DFT results

amorphous Hf2Si2O5N2, reaction Si-N + NH3 → Si-NH2 + H-N of one molecule with one Si-N bond, at one 1.78 Å bond picked for a low transition state, with the attacked Si bonded to 2 O and 2 N, and the leaving N to 1 Si and 3 Hf at angles of 98°, 112° and 136° to the bond
functional: transition-state theory on r2SCAN+rVV10
remark: not checked against measurements; a learned potential made the glass; other bonds change too; may be several orders of magnitude too high; the search is unsure in glasses with a metal; the highest of 2 saddles; rough, as the saddle's unstable mode wasn't resolved; a higher saddle may lie on the way; no tunnelling or back reaction
log10 of the reaction rate per bond in s⁻¹ at 25 °C, in equilibrium with the gas at 1 bar: 5.4

hydrogenated amorphous silicon (a-Si:H) containing 10% hydrogen (H12Si108 supercell), reaction Si-Si + H2 → Si-H + H-Si of one molecule with one Si-Si bond, at one 2.43 Å bond picked for a low product, with the attacked Si bonded to 4 Si, and the leaving Si to 4 Si at angles of 62°, 91° and 119° to the bond
functional: transition-state theory on r2SCAN+rVV10
remark: not checked against measurements; a learned potential made the glass; some cells of the glass have a lower form; may be several orders of magnitude too high; the highest of 2 saddles; a higher saddle may lie on the way; no tunnelling or back reaction
log10 of the reaction rate per bond in s⁻¹ at 25 °C, in equilibrium with the gas at 1 bar: -16.3